Calculated properties

monoclinic hafnium oxide in No. 14, substitutional Pb on the Hf site (Pb_Hf), charge +1, spin 1/2, about C1 symmetry, nucleus: O with 3 Hf at 2.04 to 2.16 Å, 2.72 Å from the atom with the most spin by DD-PBE0 on HSE06 geometries => isotropic hyperfine interaction with the oxygen-17 nucleus -11.9 MHz, anisotropic ¹⁷O hyperfine coupling constant b (A∥ = a + 2b) -13.4 MHz, quadrupolar coupling constant χ of oxygen-17 -1.58 MHz, spin-up minus spin-down electron count in the atom's Voronoi cell 0.078 electrons
alpha-Al2O3 in R-3c, Co on Al's site, charge -1, spin 3/2, about C3 symmetry, nucleus: O with 3 Al at 1.81 to 1.92 Å and 1 Co at 1.97 Å, 1.97 Å from the atom with the most spin, mean of 3 alike by PBEsol on HSE06 geometries => isotropic hyperfine interaction with the oxygen-17 nucleus -13.8 MHz, anisotropic ¹⁷O hyperfine coupling constant b (A∥ = a + 2b) -3.56 MHz, quadrupolar coupling constant χ of oxygen-17 1.95 MHz, spin-up minus spin-down electron count in the atom's Voronoi cell 0.070 electrons